Simulation summary

Mn2Ge3O8 [C2/m, No. 12], temperature: 600 K
functional: r2SCAN+U
a-axis κph within one 100 nm crystallite: 3.3 W/(m·K)
phonon thermal conductivity in the b direction inside one 100 nm grain: 4.5 W/(m·K)
phonon thermal conductivity in the c direction inside one 100 nm grain: 4.9 W/(m·K)

CaAl4O7 [Pmn21]
functional: r2SCAN
remark: signs depend on the cell's orientation
electronic contribution to the Pockels coefficient r33: 0.69 pm/V
electronic contribution to the Pockels coefficient r51: -0.04 pm/V
electronic contribution to the Pockels coefficient r23: -0.11 pm/V
electronic contribution to the Pockels coefficient r13: -0.04 pm/V
electronic contribution to the Pockels coefficient r42: -0.11 pm/V

Ba2GeTe2Se2 [P21/m]
functional: r2SCAN+rVV10
Ba root mean square displacement (1D RMSD) at 0 K: 0.044 Å
Ge root mean square displacement (1D RMSD) at 0 K: 0.043 Å
Te root mean square displacement (1D RMSD) at 0 K: 0.046 Å
Se root mean square displacement (1D RMSD) at 0 K: 0.046 Å

Pt2GaCrO8 [Cmmm]
functional: r2SCAN
Pt root mean square displacement (1D RMSD) at 0 K: 0.023 Å
Ga root mean square displacement (1D RMSD) at 0 K: 0.036 Å
Cr root mean square displacement (1D RMSD) at 0 K: 0.035 Å
O root mean square displacement (1D RMSD) at 0 K: 0.051 Å

barium diselenide [C2/c, No. 15]
functional: r2SCAN+rVV10
pressure derivative of the highest mode frequency: -1.8 cm-1/GPa
Gruneisen parameter of the highest phonon mode: -0.26
minimum mode Grüneisen parameter for frequencies at or above 50 cm-1: -0.26
bulk modulus: 34 GPa

strontium zinc oxysulfide [Cmc21, No. 36]
functional: r2SCAN
static k value: 10

Cu2ZnSiS4 [Pmn21], electrons
functional: r2SCAN + SOC
S (300 K, doping 1e+18 cm⁻³): -326 μV/K
S (300 K, doping 1e+19 cm⁻³): -148 μV/K
S (300 K, doping 1e+20 cm⁻³): -62 μV/K
S (300 K, doping 1e+21 cm⁻³): -49 μV/K

marcasite-type osmium diphosphide [Pnnm, No. 58], temperature: 300 K
functional: r2SCAN
frequency at which the normalised accumulated lattice thermal conductivity reaches 50%: 86 cm-1
frequency at which the normalised accumulated lattice thermal conductivity reaches 90%: 180 cm-1